Calculated properties

* p(2×2)-reconstructed Si(100) slab (initially adsorbate-free, tilted dimers) with Br added at a surface density of 6.8 nm⁻², recoil ejection of Br from the surface, kick along the outward normal to the Br atom, which has 1 Br-Si bond to the surface and is outermost, 1.18 nm² cell at 0 K: r²SCAN length of its Br-Si bond to the surface (before the kick) 2.22 Å, Bader charge of the kicked Br (before the kick) -0.65 e